Computed values

| formula | symmetry | case | functional | remark | result | lab value |
|---|---|---|---|---|---|---|
| GeSb₂Te₄ | - | 2D form | GGA-PBEsol | - | harmonic mean of the directional hole effective masses 0.283 m₀ | - |
| HfP₂S₆ | #43 | (001) plane strained biaxially by +0.5% | HSE06@PBE | - | theoretical Eg (direct) 3.478 eV | - |
| BiScAl₂O₆ | #121 | at 8 gigapascals | MACE-MPA-0 (machine-learned potential) | - | mean atomic volume 10.0 Å3/atom | - |
| Ag₂CuAl | #123 | at 8 gigapascals | MACE-MPA-0 (machine-learned potential) | without LO-TO splitting | ω_max(Γ) 276 cm⁻¹ | - |
| wurtzite GaAs | #186 | +1.5% [0001] uniaxial strain, lateral dimensions fixed | GGA-PBEsol | - | elastic strain energy 2.364 meV atom⁻¹; uniaxial normal stress (compression negative) 2.194 GPa | - |
| SiSn | #186 | biaxially strained by +1% in the (0001) plane, cell otherwise fixed | HSE06 | - | theoretical band gap Eg 0.55 eV | - |
| Cd₂Zn₂S₃Se | #156 | - | SCAN | - | harmonic mean of the directional hole effective masses 0.387 m₀ | - |
| CuBiPCl | #156 | - | LDA | - | harmonic mean of the directional hole effective masses 0.726 m₀ | - |
| Bi₂PbZrO₆ | #25 | - | SCAN | - | ΔHf -1.79 eV/atom | - |
| AuCu3-type ScIn₃ | #221 | - | GGA-PBEsol | - | second-order elastic constant C44 27.85 GPa; ν_VRH 0.313; polycrystalline P-wave velocity 3.749 km/s; polycrystalline shear wave velocity 1.956 km/s; Debye temperature from elastic wave velocities 231.7 K | - |
| VNbO4 | Cmmm | -3.6% uniaxial strain along [100] | GGA-PBEsol | - | electronic density of states near the Fermi level (within about 0.2 eV) 0.681 states/eV per atom; DOS spin polarization near EF 86.22 %; largest local spin magnetic moment μ_spin 1.568 μ_B; elastic strain energy 19.43 meV atom⁻¹; uniaxial normal stress (compression negative) -13.92 GPa | - |
| SrBaPb₂S₆ | #121 | at 1 gigapascals | r²SCAN | doubtful | electronic density of states near the Fermi level (within about 0.2 eV) 0.051 states/eV per atom | - |
| GaAl₃O₆ | #146 | -2% [112̄0] uniaxial strain | PET-OMAD-S (machine-learned potential) | - | elastic strain energy 4.018 meV atom⁻¹; uniaxial normal stress (compression negative) -7.246 GPa | - |
| SnReS3Se | P3m1 | - | r2SCAN+D3(BJ) | - | crystal density 6.379 g/cm^3; average nearest-neighbour interatomic distance 2.512 Å; a-axis length 3.454 Å; cell length c 12.10 Å; Re-site bond length averaged over the 6 nearest neighbours 2.474 Å | - |
| Na₂ZnBr₄ | #62 | (001) plane strained biaxially by -0.75% | r²SCAN | - | longest Na bond length in the first coordination shell 3.000 Å; εzz (z normal to the (001) plane) 0.541 % | - |
| Cu2SnO3 | Cc | - | GGA-PBEsol | doubtful: the gap is so narrow that the bands may be inverted | average electron effective mass 2.65 m₀ | - |
| HfSiO₄ | #166 | - | vdW-DF | - | average electron effective mass 0.88 m₀ | - |
| CuGaW₂O₈ | #3 | (100) plane strained biaxially by +1.5% | GGA-PBEsol | doubtful | harmonic mean of the directional hole effective masses 2.993 m₀ | - |
| PbNbCSn | #156 | - | PET-OMat-S (machine-learned potential) | - | mean atomic volume 21.7 Å3/atom | - |
| Ni₂Cu₉Ga₂Sb | #38 | - | GGA-PBE | - | magnetic moment per atom 0.00 μB/atom | - |
| PbZrO3 | Amm2 | +2% uniaxial strain along [010], other dimensions held | r²SCAN | - | theoretical band gap Eg 3.10 eV | - |
| NbMoN2 | P3m1 | - | SevenNet-l3i5 (machine-learned potential) | - | ΔHf -0.70 eV/atom | - |
| LaAg₃ | #166 | at 12 gigapascals | GGA-PBEsol | - | a-axis length 5.414 Å; cell length c 26.94 Å; crystal density 10.11 g/cm^3; average nearest-neighbour interatomic distance 2.819 Å; d_avg (Ag site to first-shell neighbours) 2.923 Å | - |
| Li4Cr3AlO8 | C2 | - | r²SCAN | - | magnetic moment per atom 0.19 μB/atom | - |
| InScNP | #156 | (0001) plane strained biaxially by +0.75% | PET-OMAD-S (machine-learned potential) | without LO-TO splitting | ω_max(Γ) 468 cm⁻¹ | - |
| rock-salt LiBr | #225 | - | GW (G0W0@PBE) | - | theoretical band gap Eg 7.17 eV | band gap = 7.95 eV (NaCl structure) |
| hexagonal FeGe | - | spin-polarized, FM | GGA-PBE | - | ΔHf -0.13 eV/atom | - |
| Pb₅C₄Ge | #156 | - | LDA | - | electronic density of states near the Fermi level (within about 0.2 eV) 0.222 states/eV per atom | - |
| TaNbCN | #156 | - | GGA-PBE | - | ΔHf -0.38 eV/atom | - |
| Al₃Fe | #221 | - | MACE-MPA-0 (machine-learned potential) | - | mean atomic volume 14.0 Å3/atom | - |
| Ni₂MnGa | #225 | (111) plane strained biaxially by +4.5% | GGA-PBEsol | - | electronic density of states near the Fermi level (within about 0.2 eV) 0.705 states/eV per atom; average Fermi velocity 4.174 10⁵ m/s; DOS spin polarization near EF -32.86 %; largest local spin magnetic moment μ_spin 3.292 μ_B; elastic strain energy 51.68 meV atom⁻¹; average in-plane normal stress (+ tensile, − compressive) 14.49 GPa | unstrained Ni2MnGa (Fm-3m): ordered moment = 3.05 μB (for Mn, 220 K, powder neutron diffraction) |
| NbNi₄ | #87 | - | WC | - | electronic density of states near the Fermi level (within about 0.2 eV) 1.100 states/eV per atom | - |